Calculated properties

crystal, system, functional, remark, log10 of the forward rate constant in s⁻¹ at 200 °C, log10 of the forward rate constant in s⁻¹ at 300 °C, log10 of the forward rate constant in s⁻¹ at 400 °C
the reaction SiCl4* → SiCl3* + Cl* on Ni-terminated δ-Ni2Si(100) (axes b < a < c) precovered with 7.6 O per nm², 1.05 nm² cell, harmonic transition-state theory on RPBE//rev-vdW-DF2, "the surface itself rearranges; the layer rearranges into a lower form than its reference; the layer has a lower arrangement that the search missed; counts from the reactant's rearranged layer; may include a further rebuilding of the surface; the reactant is unbound in this method, so this means little", 3.3, 4.8, 5.9